With Stillinger-Weber (force field), we obtain for trigonal Zn<sub>5</sub>HgTe<sub>6</sub> [P31m] a transverse acoustic velocity v<sub>T</sub> in polycrystalline form of 1.772 km/s and a Debye temperature from elastic wave velocities of 192.2 K. Calculations on monoclinic Ca<sub>2</sub>NbN<sub>3</sub> [C2/c] with hybrid DFT (HSE06) yield a unit-cell parameter a of 10.34 Å, a cell length b of 6.726 Å, a lattice constant c of 5.930 Å, a volumetric mass density of 3.885 g/cm3, an average nearest-neighbour interatomic distance of 2.092 Å and a conventional unit cell angle β of 116.9 degrees. Calculations on the neutral v<sub>Ga</sub> defect (site 7 of 7) in monoclinic ordered Ga<sub>0.875</sub>Al<sub>0.125</sub>As<sub>0.25</sub>Sb<sub>0.75</sub> [Pm] (cell size N<sub>atoms</sub> = 32) with DFT (r2SCAN) yield an average outward displacement of the defect's nearest neighbors of -0.266 Å and a maximum host-atom displacement of 0.351 Å. Calculations on a (10-10)-oriented surface of trigonal Sc<sub>3</sub>Pt<sub>2</sub> [P-3m1] (11.8 Å thick film) with SevenNet-l3i5 (machine-learned potential) yield a specific surface energy of 1.18 J m⁻². With r2SCAN+D3(BJ)-ATM, we obtain for a (10-11)-oriented surface of hexagonal AlB<sub>2</sub> [P6/mmm] (10.2 Å thick film) a specific surface energy of 1.78 J m⁻². With EAM (force field), we obtain for orthorhombic Ta<sub>6</sub>Mo<sub>3</sub>W<sub>2</sub>Co [Immm] a shear modulus (VRH average) of 80.10 GPa, a Hill Young's modulus E<sub>H</sub> of 212.6 GPa, a highest Γ-point phonon frequency of the simulation cell of 229.5 1/cm, a ΔE<sub>mix</sub> vs. Immm Ta<sub>6</sub>Mo<sub>5</sub>Co and Immm Ta<sub>6</sub>W<sub>5</sub>Co of 1.884 meV/atom, a ν<sub>H</sub> of 0.327 and a polycrystalline longitudinal elastic wave velocity v<sub>l</sub> of 4.543 km/s. With hybrid DFT (HSE06), we obtain for the neutral H<sub>i</sub> defect in tetragonal NbCrPt<sub>6</sub> [P4/mmm] (cell size N<sub>atoms</sub> = 32) an electronic DOS in a window of about ±0.4 eV centered on the Fermi energy of 0.344 states/eV per atom, a spin polarisation near the Fermi level of 20.46 %, a net magnetic moment of the simulation cell (spin only) of 15.38 Bohr magnetons and a largest on-site spin moment of 3.587 Bohr magnetons. Calculations on the Ge<sub>Ga</sub> defect in trigonal In<sub>2</sub>GaAs<sub>2</sub>Sb [P-3m1] (1 in every 4 substituted) with r2SCAN+rVV10 yield an electronic DOS in a window of about ±0.4 eV centered on the Fermi energy of 0.439 states/eV per atom. Calculations on the Mg<sub>Al</sub> defect in triclinic In<sub>2</sub>AlSb<sub>3</sub> [P1] (1 in every 6 substituted) with HSE12s yield an electronic DOS in a window of about ±0.4 eV centered on the Fermi energy of 0.340 states/eV per atom. With DFT (PBEsol), we obtain for a (1 0 0)-oriented surface of tetragonal UAsS [P4/nmm] (5.7 Å thick film) a magnetic moment per atom of 0.74 Bohr magnetons per atom. With hybrid DFT (HSE06), we obtain for a (1 0 0)-oriented surface of orthorhombic HgSe [Pmmn] (4.3 Å thick film) an EA of 3.93 eV. With DFT (PBEsol), we obtain for rhombohedral ordered Ga<sub>0.8</sub>Al<sub>0.2</sub>P [R3m] (remark: without LO-TO splitting) an ω<sub>max</sub>(Γ) of 450 1/cm.